{"compound": "IrLaSi3", "space_group": "I4mm", "system": "neutral Si vacancy (VSi) (4-fold site), supercell size: 25 atoms, reference: pure elements", "method": "PBEsol", "defect formation enthalpy ΔHf [eV]": 2.50}